Within DFT (r2SCAN), BaCu2Te2 (Pnma, orthorhombic) is found to have a magnetization M of 0.0 μ_B/atom. Within DFT (r2SCAN), Ag21Cd3Si7BO32 (R3) is found to have an E_f of -1.3 eV atom⁻¹. Within r2SCAN+rVV10, PdGaF7 (Cmcm) is found to have a bulk elastic modulus of 40 GPa. Rh2GaAs (P2_1, monoclinic) was studied in r2SCAN+rVV10, where its crystallographic density D_x equals 10.05 g/cm^3, its cohesive energy per atom equals 4.97 eV atom⁻¹ and its electronic DOS g(E_F) equals 0.148 per eV per atom.